We ran PET-OMat-S (machine-learned potential) on substitutional rubidium on the barium site in double perovskite Ba2HoNbO6 (1 out of 8) and found that its substitution energy E_sub is 3.40 eV. When substitutional tellurium on the gallium site in SC16 GaAs (Pa-3) (1 out of 32) is calculated with DFT-r2SCAN (remark: doubtful), the substitution energy E_sub is 2.14 eV. We ran DFT-r2SCAN on substitutional lutetium on the hafnium site (8-fold site) in Hf3GeO8 (I-42m) (1 out of 12) (remark: doubtful) and found that its substitution energy E_sub is 2.62 eV. We ran DFT-r2SCAN on substitutional antimony on the tin site (next to 2 Ge and 2 Sn) in Sn2GeSi (I212121) (1 out of 16) (remark: doubtful) and found that its substitution energy E_sub is 0.38 eV. We ran MS-PBEl on substitutional potassium on the barium site (site 2 of 2) in 6H-BaFeO3 (1 out of 6) (remark: doubtful: it includes the strain energy of another functional's geometry) and found that its substitution energy E_sub is 3.69 eV. When substitutional selenium on the chlorine site in Rb2TiCl4Br2 (I4/mmm) (1 out of 16) is calculated with DFT-HSE06, the substitution energy E_sub is 2.56 eV. We ran r2SCAN+rVV10 on substitutional phosphorus on the selenium site (site 2 of 2) in Pb6SSe2Te3 (P3m1) (1 out of 8) (remark: doubtful) and found that its substitution energy E_sub is 1.77 eV. We ran DFT-r2SCAN on substitutional silver on the thallium site in Li5Tl2 (R-3m) (1 out of 8) and found that its substitution energy E_sub is 0.54 eV.